DFT results

[HSE06] wurtzite gallium nitride [P6₃mc], nitrogen–aluminum complex (Nᵢ–Al_Ga), charge 0, spin 1/2, about C1 symmetry, nucleus: Ga with 4 N at 1.86 to 1.93 Å, 1.86 Å from the atom with the most spin (remark: the isotropic part lacks core polarization): ⁶⁹Ga isotropic hyperfine coupling = -78.3 MHz, ⁶⁹Ga anisotropic hyperfine parameter b (A∥ = a + 2b) = 2.36 MHz